Computed values

[DFT (r2SCAN)] BaNiZnGe2 in F222, #22: mean density of states in a window of roughly ±0.4 eV centred on E_F = 0.513 states/eV per atom, shear modulus (VRH average) = 18.67 GPa, E_VRH = 50.22 GPa, Poisson's ratio (Voigt–Reuss–Hill average) = 0.345, v_L (polycrystal) = 3.463 km/s, transverse sound velocity v_t of the polycrystalline aggregate = 1.684 km/s
[DFT (r2SCAN)] TiNb3C2N2 in R3m, #160, substitutional O on the C site (O_C) (next to 3 Nb and 3 Ti), 1/8 substitution: mean density of states in a window of roughly ±0.4 eV centred on E_F = 0.326 states/eV per atom
[DFT (r2SCAN)] UPS in P4/nmm, #129, neutral U-site vacancy (V_U), supercell of 24 atoms: mean density of states in a window of roughly ±0.4 eV centred on E_F = 0.766 states/eV per atom, spin polarization near E_F = 66.35 %, total spin magnetic moment of the cell = 14.14 Bohr magnetons, largest atomic spin magnetic moment = 2.006 Bohr magnetons
[DFT (LDA)] Si5C7 in Pmm2: mean density of states in a window of roughly ±0.4 eV centred on E_F = 0.109 states/eV per atom